YWC2 (110) (#62), d_slab = 7.2 Å by PET-OMat-S (machine-learned potential) → surface energy γ 2.21 J m⁻²